Simulation summary

Within HSE06, H in an interstitial position complexed with F on the O site (H_i–F_O) in baddeleyite-type hafnium dioxide (at the O site with 3 Hf neighbors (average distance 2.08 Å), spin moment 1 μB in the -1 charge state and 0 μB in the -2 charge state, with the -2 charge state in a metastable structure) (remark: one charge is never the lowest (negative U); one charge would lose its carrier to a band; such energies were too low in their lab check) is found to have an E_abs for electron photoemission to the conduction band from q = -2 (vertical) of 0.80 eV.
Within r2SCAN, P on Si's site in α-quartz SiO2 (space group P3221) (net spin 0 μB at charge +1 and 1 μB at charge 0) (remark: one charge is never the lowest (negative U); such energies were too low in their lab check) is found to have an E_abs for electron photoemission to the conduction band from q = 0 (vertical) of 4.82 eV and a vertical emission energy for radiative hole capture at charge state 0 of 1.78 eV.
Within r2SCAN, C on the O site (CO) in β-gallia (space group C2/m, no. 12) (at the O site with 3 Ga neighbors (average distance 1.91 Å), spin moment 1 μB in the +3 charge state and 0 μB in the +2 charge state, with the +2 charge state in a metastable structure) (remark: it has rearranged away from the named sites; one charge is never the lowest (negative U); a lower electronic state was found; such energies were too low in their lab check) is found to have an E_abs for electron photoemission to the conduction band from q = +2 (vertical) of 2.84 eV.
Ir in an interstitial position (Ir_i) in α-aluminium oxide (μ_tot(q = -1) = 0 μB, μ_tot(q = -2) = 1 μB) was studied in DD-r2SCAN (remark: the same atoms are lower as another defect; such values missed their lab check), where its E_abs for electron photoemission to the conduction band from q = -2 (vertical) equals 4.92 eV and its vertical emission energy for radiative hole capture at charge state -2 equals 5.23 eV.
Re on the Si site (ReSi) in β-trisilicon tetranitride (μ_tot(q = -3) = 0 μB, μ_tot(q = -4) = 1 μB) was studied in HSE06 (remark: one charge is never the lowest (negative U); an unsure charge correction; such energies were too low in their lab check), where its E_abs for electron photoemission to the conduction band from q = -4 (vertical) equals 1.50 eV and its vertical emission energy for radiative hole capture at charge state -4 equals 4.27 eV.
Within r2SCAN, a vacancy of O in HfSiO4 (space group I41/amd) (net spin 1 μB at charge -1 and 0 μB at charge -2) (remark: one charge is never the lowest (negative U); the spin is unsure; a lower electronic state was found; such energies were too low in their lab check) is found to have an E_abs for electron photoemission to the conduction band from q = -2 (vertical) of 1.51 eV and a vertical emission energy for radiative hole capture at charge state -2 of 4.48 eV.
Within HISS, N in an interstitial position (N_i) in 4H-carborundum (total magnetization (μB): 1 for q = 0, 0 for q = -1, metastable minimum for q = 0) (remark: such values missed their lab check) is found to have an E_abs for electron photoemission to the conduction band from q = -1 (vertical) of 2.79 eV and a vertical emission energy for radiative hole capture at charge state -1 of 0.90 eV.
Within r2SCAN, interstitial C next to interstitial H in diamond cubic Si (space group Fd-3m) (net spin 1 μB at charge 0 and 0 μB at charge -1) (remark: one charge would lose its carrier to a band; such energies were too low in their lab check) is found to have an E_abs for electron photoemission to the conduction band from q = -1 (vertical) of 0.14 eV and a vertical emission energy for radiative hole capture at charge state -1 of 0.64 eV.
A vacant Ga site (VGa) in InGaZnO4 (indium gallium zinc oxide) (space group P2/m, no. 10) (ordered cations, spin moment of 1 μB in the 0 charge state and 0 μB in the -1 charge state) was studied in DD-r2SCAN (remark: one charge is never the lowest (negative U); the same atoms are lower as another defect; such values missed their lab check), where its E_abs for electron photoemission to the conduction band from q = -1 (vertical) equals 3.13 eV, its vertical emission energy for radiative hole capture at charge state -1 equals 0.95 eV and its optical ionization energy (vertical) for hole detrapping from charge 0 equals 4.07 eV.
Within HISS, Al on the Zr site (AlZr) in baddeleyite (zirconium oxide) (μ_tot(q = 0) = 1 μB, μ_tot(q = -1) = 0 μB) (remark: the same atoms are lower as another defect; the host also self-traps holes; such values missed their lab check) is found to have an optical ionization energy (vertical) for hole detrapping from charge 0 of 3.12 eV.
Within HISS, Sn on Si's site in Si2N2O (space group Cmc21) (net spin 0 μB at charge 0 and 1 μB at charge -1) (remark: one charge is never the lowest (negative U); such values missed their lab check) is found to have an E_abs for electron photoemission to the conduction band from q = -1 (vertical) of 3.58 eV and a vertical emission energy for radiative hole capture at charge state -1 of 3.85 eV.
Y on the La site (YLa) in A-lanthanum(III) oxide (μ_tot(q = +1) = 1 μB, μ_tot(q = 0) = 0 μB) was studied in HSE06 (remark: the host also self-traps holes; such energies were too low in their lab check), where its optical ionization energy (vertical) for hole detrapping from charge +1 equals 1.98 eV.